{"formula": "diffusion of the Ge interstitial or interstitialcy along the Σ7 (321)[-111] symmetric tilt grain boundary in diamond-cubic Si", "case": "charge 0", "xc": "r2SCAN meta-GGA", "remark": "not checked against measurements", "defect formation energy difference ΔE_f (segregated minus in bulk Si, negative if bound) [eV]": -2.71}